compound	symmetry	case	theory	remark	spring constant for stretching between antimony and the closest oxygen atom [eV/Å²]	radial force constant k$_{r}$ between Sb and each of the 2nd to 3rd closest neighbouring O atoms [eV/Å²]	spring constant along the line from antimony to the 4th closest oxygen atom [eV/Å²]	spring constant along the line from antimony to the 5th closest oxygen atom [eV/Å²]
GaInZnO$_{4}$	#160	Sb dopant on a Ga site, ordered model, charge q = 0	r²SCAN	rough, as an atom is too loosely held to be harmonic	9.5	6.3	4.1	4.7